First-principles data

When Ag2PbO2 (C2/c) (+3% biaxial strain in the (001) plane) is calculated with PBE, the m_e* is 0.70 m_e. When Cd₃ZnS₂Se₂ (R3m) (-1.5% biaxial strain in the (11-20) plane) is calculated with PBEsol, the m_e* is 0.09 m_e. When MoSeS (P3̄m1) (+1.6% biaxial strain in the (0001) plane, other dimensions held) is calculated with rev-vdW-DF2, the m_e* is 0.60 m_e. We ran rSCAN on YScAlInN₄ (Cm) (+2.4% uniaxial strain along [001]) and found that its m_e* is 0.46 m_e. When WMoSe₂Te₂ (Cm) (+2.4% uniaxial strain along [010], other dimensions held) is calculated with LDA, the m_e* is 0.57 m_e. When a sheet of Zr2Se3S (+1.5% biaxial strain in its plane) is calculated with PBEsol, the m_e* is 0.39 m_e. When CaCO3 (Pnma) (+2% uniaxial strain along [001]) is calculated with PBE, the m_e* is 1.37 m_e. When Hf2ZrMoO8 (Amm2) is calculated with PBE, the m_e* is 1.15 m_e. We ran PBEsol on In4AlP5 (Cm) (-1.5% uniaxial strain along [010]) and found that its m_e* is 0.08 m_e. We ran LDA on Re₃S₄Cl (P1̄) (+1.5% biaxial strain in the (001) plane) and found that its m_e* is 1.15 m_e. When Ba2LaNbO6 (C2/m) (-2.4% biaxial strain in the (001) plane) is calculated with PW91, the m_e* is 0.81 m_e. We ran r2SCAN+rVV10 on PtTa₂P₃F₃ (Cm) and found that its m_e* is 0.54 m_e.